DFT results

| Crystal | Space group | System | Functional | Remark | Result |
|---|---|---|---|---|---|
| clean Si(001)-2×1 | - | reaction PH3(g) → PH2* + H* (dissociative adsorption) at neighbouring atoms of two dimers in one row (bare Ge and bare Ge), 2.36 nm² cell | r2SCAN+rVV10 | the path was followed in a higher electronic state | d(P-Ge) of the new bond, product 2.33 Å; d(H-Ge) of the new bond, product 1.53 Å |
| the gas-phase dissociative ionization e⁻ + [MgF2]2 → MgF2⁺ + MgF2 + 2 e⁻ | - | - | PBE0-D3(BJ)//ωB97X-D3(BJ) | not checked against measurements | thermochemical reaction threshold ΔE(0 K) 14.97 eV |
| bare ruthenium(0001) | - | (cyclopentadienyl)tris(dimethylamido)hafnium adsorbed on a full inhibitor layer of ethanethiol (bound by EtSH → C2H5S* + ½ H2; 6.3 per nm²), A = 1.57 nm² per cell | r2SCAN+rVV10 | - | min. d(H···H) between adsorbate and inhibitor 2.18 Å; z(Hf, precursor) − z(top heavy atom, undisturbed layer) 3.8 Å; Q_Bader(adsorbate) 0.01 e |
| I2* on Al-terminated Al3Ta(110) | - | - | rev-vdW-DF2 | some starts fell apart, so it may be short-lived | change in zero-point energy upon adsorption 0.01 eV; net atoms-in-molecules (AIM) charge of the adsorbate -0.83 e; adsorbate-induced work function change, one adsorbate per 1.4 nm² 1.27 eV; upper end of the adsorbate's harmonic vibrational spectrum 125 cm^-1 |
| alpha-aluminium oxide | R-3c | Pd_Al, N↑ − N↓ equivalent to 2 μB at q = -1 and 1 μB at q = -2 | HSE06 | such barriers missed their lab check, and real ones can be far lower | Marcus electron-capture barrier, q = -1 0.13 eV |
| the gas-phase dissociative ionization e⁻ + Ru(dmbd)(CO)3 → Ru(dmbd)(CO)2 + CO⁺ + 2 e⁻ | - | dmbd: 2,3-dimethylbutadiene | PBE0-D3(BJ)//ωB97X-D3(BJ) | not checked against measurements | thermochemical reaction threshold ΔE(0 K) 15.82 eV |
| (010)-oriented 180° domain boundary in polar orthorhombic HfO2, space group Pca2_1 | - | locally Pbca wall with reversed tetragonal pattern and polar layers in register, biaxial strain +1% across the polar axis | r2SCAN+rVV10 | - | d_mean(Hf) inside a domain 2.153 Å; mean bond length of Hf at the wall 2.151 Å; mean Hf bond length at the transition state for domain-wall motion 2.181 Å |
| interstitially incorporated Bi in amorphous TaN | - | starting positions at the largest voids, after relaxation, mean over sites | r²SCAN | a learned potential made the glass | net Bader charge on Bi at the saddle point of the lowest-barrier jump -0.26 e; V_Bader(Bi) at the lowest-barrier saddle point 25.0 Å^3; atomic magnetic moment of Bi at the saddle of the minimum-barrier hop 0.0 Bohr magnetons; distance from Bi to its nearest atom at the easiest hop's saddle 2.55 Å |
| orthorhombic HfO2 (Pbcn, nonpolar) doped with 6.25 cation% La and 3.12 anion% F | - | fully relaxed, single Hf30La2O62F2 SQS | r2SCAN+rVV10 | - | average Bader charge of La 2.20 e; average Bader charge of Hf 2.74 e; average Bader charge of O -1.37 e; average Bader charge of F -0.82 e |
| gaseous RuS3 | - | name: ruthenium trisulfide | B2GP-PLYP-D3(BJ)//ωB97X-D3(BJ) | not checked against measurements; spin-contaminated | IP_vert 9.66 eV; electron affinity at the fixed neutral geometry 2.19 eV |
| methylated amorphous SiO2 (a model of SiOCH), with 2.8 Si-CH3 and 1.4 OH per nm² | - | reaction O-H* + Ru(acac)2(CO)2 → O-Ru(acac)(CO)2* + Hacac (Ru(acac)2(CO)2 = bis(acetylacetonato)dicarbonylruthenium) at a full inhibitor layer of bis(dimethylamino)dimethylsilane (bound by SiMe2(NMe2)2 + H* → SiC4H12N* + C2H7N; 0.7 per nm²), 1.45 nm² cell, gas at 10 Pa | transition-state theory on r2SCAN+rVV10 | not checked against measurements; from a constrained structure, not a true saddle; one patch of a glass that a learned potential made; the slab may have a lower form; with estimated vibrations | activation energy for reaction out of the adsorbed state from the Arrhenius equation at 250 °C 1.35 eV; log10 of the pre-exponential factor for the reaction from the adsorbed state in s⁻¹ at 250 °C 11.7; log10 of the rate constant from the adsorbed state in s⁻¹ at 250 °C -1.4; log10 of the rate constant of the reverse reaction in s⁻¹ at 250 °C 10.4; log10 of the reaction probability per impingement at T = 250 °C -15.8 |
| 3C-carborundum | F-43m | V_C-H_i, 3C polytype, charge 0, spin 1/2, about C2v symmetry, nucleus: Si with 1 H at 1.63 Å and 3 C at 1.87 to 1.89 Å, with the most spin, mean of 2 alike | r2SCAN on HSE06 geometries | the isotropic part lacks core polarization | isotropic ²⁹Si hyperfine parameter A_iso -288 MHz; b(²⁹Si) (A∥ = a + 2b) -35.1 MHz |
| 2H-tungsten disulphide | P6_3/mmc | Ar_i | r2SCAN+rVV10 | - | Bader charge on Ar for defect charge state q = 0 -0.01 e |
| CHNH(ads) → HCN(ads) + H(ads) on NiAl(110) with mixed Al/Ni termination | - | - | r2SCAN+rVV10//rev-vdW-DF2 | the same calculation in rev-vdW-DF2 missed its lab check | Ea from the adsorbed reactant 1.50 eV |
| electron-impact cracking of ZrCl4(PH3) gas to ZrCl4⁺ + PH3 + 2e⁻ | - | - | B2GP-PLYP-D3(BJ)//ωB97X-D3(BJ) | not checked against measurements | thermochemical reaction threshold ΔE(0 K) 11.81 eV |
| Zr2Al2O7 glass | - | one H2O molecule, site of lowest insertion energy in one supercell, nearest atom of the unperturbed glass 1.93 Å from its center, tightest contact H–O 1.76 Å | r2SCAN on r2SCAN+rVV10 geometries | not checked against measurements; a learned potential made the glass; for the intact gas, which may also react with the glass | solution energy (relative to the free gas, negative if bound) 0.27 eV |
| Ga-atom interstitial in amorphous SiCN:H film material with hydrogen concentration of 21 at.% | - | charge state +2, EF at midgap, averaged over the lowest-energy site of each cell | r2SCAN+rVV10 on r2SCAN geometries | not checked against measurements; the glass is a bond-switching model; the guest binds to a flaw of the glass in some cells; the glass settled further in some cells | insertion energy relative to bulk Ga 1.39 eV; formation energy with μ_Ga set to the energy of an isolated Ga atom -1.64 eV |
| gas-phase reaction Fe(cod)(CO)3 → Fe(cod)(CO)2 + CO | - | cod: 1,5-cyclooctadiene | PBE0-D3(BJ) | - | d(Fe-C) to the leaving ligand in the reactant 1.761 Å; total Mayer-Wiberg bond order to the leaving ligand 0.86; relaxed force constant of the dissociating bond 313 N/m; net Bader charge on the leaving group in the reactant -0.22 e; vertical electronic dissociation energy (unrelaxed fragments) 215 kJ/mol |
| bare TiN(100) | - | surface Ti atom (bonded to 5 N, and to O of the adsorbate; 0.1 Å below the adsorbate-free surface's top heavy atom) beside intact adsorbed BuOH, coverage 0.86 per nm² | r2SCAN+rVV10 | - | min. Ti-N bond distance 2.06 Å; longest Ti–N bond 2.15 Å; Ti–O bond length to the adsorbate 2.28 Å |
| isolated system of one neutral neon atom and one neutral barium atom | - | lowest-energy state found, with respect to the isolated atoms | scalar-relativistic LDA | not checked against measurements | interaction energy at a separation of 3.25 Å 0.002 eV; interaction energy at a separation of 3.5 Å -0.013 eV |
| amorphous WO3 with 4.1 OH/nm² (model of the native oxide on W) | - | H2O adsorbed on a full inhibitor layer of acetic acid (bound by AcOH + OH* → C2H3O2* + H2O; 3.4 per nm²), A = 1.46 nm² per cell | transition-state theory on r2SCAN+rVV10 | this method missed its lab check on layers' densities and losses; one patch of a glass that a learned potential made | activation energy for molecular desorption from the Arrhenius equation at 250 °C 0.79 eV; base-10 logarithm of the Arrhenius A factor for non-dissociative desorption in s⁻¹ at 250 °C 16.8; log10 of the rate constant for non-dissociative desorption in s⁻¹ at 150 °C 7.3; log10 of the rate constant for non-dissociative desorption in s⁻¹ at 250 °C 9.2; log10 of the rate constant for non-dissociative desorption in s⁻¹ at 350 °C 10.4; log10 of the rate constant for non-dissociative desorption in s⁻¹ at 450 °C 11.2 |
| bixbyite yttrium(III) oxide | - | N_i | DD-RSH-CAM | - | d_min(N–O), q = +3 1.24 Å; d_min(N–O), q = +2 1.33 Å; d_min(N–O), q = +1 1.22 Å; d_min(N–O), q = 0 1.33 Å; d_min(N–O), q = -1 1.46 Å |
| gas-phase reaction Al(CH3)I2 → AlI + CH3I | - | - | r2SCAN-D4//PBE0-D3(BJ) | the same calculation in ωB97M-V missed its lab check on main-group barriers; the program warned about an electronic state | single-step activation enthalpy at 298 K 367.5 kJ/mol |
| AlN(10-10) with 1 ML NH2 atop surface Al and 1 ML H atop surface N (one per site) | - | band of the Al-N stretch of NH2 bonded to Al (mixed with the motion of the slab's own bonds; one mode per cell) at the reacting site after the step N-H* + HfCl4 → N-HfCl3* + HCl, in-plane cell area of 0.9 nm² | rev-vdW-DF2 | not checked against measurements; the product may have lower forms | absolute IR intensity A per cell (E-field perpendicular to the surface) 21 km/mol |
| polar orthorhombic (Pca21) Hf0.5Zr0.5O2 with Ce on 12.5% of the cation sites | - | (111) film at +2% biaxial strain, one quasi-random Hf14Zr14Ce4O64 cell | r2SCAN+rVV10 | - | average Bader charge of Ce 2.41 e; average Bader charge of Hf 2.74 e; average Bader charge of Zr 2.69 e; average Bader charge of O -1.34 e |
| β-gallia | C2/m | Ni_Ga, octahedral Ga site, charge -1, 2 unpaired electrons, no free-carrier scattering, averaged over directions | PBEsol (partly with r2SCAN force constants) + T-matrix and Boltzmann transport | the same calculation in r2SCAN missed its lab check on dopants that give free carriers; the defect's scattering is probably a little low; leaves out scattering by the defect's spin or reorientation | threshold defect concentration (10% decrease in lattice thermal conductivity κ_lat, 300 K) 3.8e+20 cm⁻³ |
| CH3CH(CH3)NCH2 adsorbed on Si-terminated CoSi2(111) | - | - | optB88-vdW//rev-vdW-DF2 | the same calculation in rev-vdW-DF2 missed its lab check | adsorption energy E_ads (negative = bound) -1.50 eV; formation energy E_f with respect to gaseous CH4, NH3 and H2 2.62 eV |
| the gas-phase ligand exchange RuF5 + BH3 → RuHF4 + BH2F | - | - | collision theory for hard spheres 5 Å across | not checked against measurements; no saddle was found, and the real rate may be far lower | log10 rate constant (upper bound, cm3 molecule-1 s-1, 100 °C, high-P limit) -9.2; log10 rate constant (upper bound, cm3 molecule-1 s-1, 200 °C, high-P limit) -9.2; log10 rate constant (upper bound, cm3 molecule-1 s-1, 300 °C, high-P limit) -9.1; log10 rate constant (upper bound, cm3 molecule-1 s-1, 400 °C, high-P limit) -9.1 |
| electron-induced dipolar dissociation of gaseous Ni(CO)3(PF3) into Ni(CO)3⁺ and PF3⁻ | - | - | B2GP-PLYP-D3(BJ)//ωB97X-D3(BJ) | not checked against measurements; the double hybrid and the other functionals disagree | thermochemical reaction threshold ΔE(0 K) 11.51 eV |
| SiCl2N(CH3)2* → SiClN(CH3)2* + Cl* on the Si-terminated NbSi2(10-12) surface | - | - | rev-vdW-DF2 | - | dTS(Si-Cl), breaking bond 2.69 Å; modulus of the imaginary harmonic frequency of the transition structure on a rigid slab 96 cm^-1; net adsorbate charge at the transition state from Bader analysis -0.88 e; ZPE(TS) − ZPE(reactant state) -0.03 eV |
| MoO2Cl2 adsorbed on Ge(100)-(2×1) with one OH and one H per dimer, all OH on the same side of the row | - | undissociated, 0.78 molecules/nm² | HSE06-D3//r2SCAN+rVV10 | not checked against measurements | adsorption energy (negative if bound) -1.27 eV |
| rhombohedral lanthanum aluminum oxide | - | H_i, minimum-energy geometry along the jump path | r²SCAN | rough, as the host's stress is far from linear; a rival form or path lies close; not checked against measurements | lowest principal value of the force dipole tensor at defect charge q = -1, Fermi level at the top of the valence band (positive when it dilates the crystal) -2.7 eV; intermediate principal component of the defect elastic dipole in charge state -1, Fermi energy at the valence-band maximum, positive for a defect that expands the host 12.2 eV; P1 in the -1 charge state for EF = Ev (elastic dipole principal values ordered P1 ≥ P2 ≥ P3, positive for dilatation of the crystal) 13.4 eV |